Formula & Symmetry & System & Theory & Remark & Surface energy σ [J/m2] \\
\hline
La1 Pd2 Zn1(10-10) slab & P6$_{3}$/mmc & 11.4 Å film & MACE-MPA-0 (machine-learned potential) & - & 1.24 \\
SrAu2 & P6/mmm & (11-20) surface, 9.6 Å film & r2SCAN+rVV10 & doubtful: it includes the strain energy of another functional's geometry & 0.98 \\